Simulation summary

a free-standing (101) film of 6 cation layers cut from anatase (I41/amd) TiO2, 2×1 cell, bare, doped with 1 Ce for Ti per 39 Å² cell, dopants in the second cation layer
functional: LDA on r²SCAN+rVV10 geometries
remark: the same calculation in r2SCAN+rVV10 missed its lab check
energy change on moving Ce from the film's middle to the site, negative if favorable: -0.090 eV per Ce